- α-cristobalite SiO2(101) with 4.9 single silanols per nm², band of the O-H stretch of weakly hydrogen-bonded OH bonded to Si (one mode per cell) at the reacting site after the step O-Hf(OMe)3* + H2S → O-Hf(OMe)2(SH)* + MeOH (earlier: Hf(OMe)4 monomer binds at O-H and loses OMe as MeOH), 1.6 nm² cell: GGA-PBEsol (remark: not checked against measurements; the product may have lower forms; rough, from few k-points) per-cell infrared absorption intensity summed over x and y in the surface plane 820 km/mol